* K3Ag3As2 (R-3m): r²SCAN+rVV10 ρ_calc 4.57 g cm⁻³, E_hull (compound itself excluded from the hull) -31 meV per atom, atomisation energy per atom 2.72 eV atom⁻¹